Simulation summary

Formula; Case; Method; Remark; Result
SiO2/Si(001) system with nitrogen incorporation; model's 3 Si atoms bonded to two Si, one N and one O in the Si in a stack; PBEsol on HSE06 geometries; "atoms' shifts narrowly missed their lab check; one small model of the interface; the frozen core made Si's shifts 12% too large in test molecules"; "mean initial-state Si 2p binding-energy shift (relative to the mean line inside the Si) 1.02 eV; lowest initial-state Si 2p binding-energy shift (relative to the mean line inside the Si) 0.93 eV; highest initial-state Si 2p binding-energy shift (relative to the mean line inside the Si) 1.09 eV"
SiO2 on relaxed Si0.75Ge0.25(001); model's 4 Si atoms bonded to four Si in the Si0.75Ge0.25 in a stack; PBEsol on HSE06 geometries; "atoms' shifts narrowly missed their lab check; one small model of the interface; the alloy is an ordered stand-in; the frozen core made Si's shifts 12% too large in test molecules"; "mean initial-state Si 2p binding-energy shift (relative to the mean line inside the Si0.75Ge0.25) -0.42 eV; lowest initial-state Si 2p binding-energy shift (relative to the mean line inside the Si0.75Ge0.25) -0.68 eV; highest initial-state Si 2p binding-energy shift (relative to the mean line inside the Si0.75Ge0.25) -0.13 eV"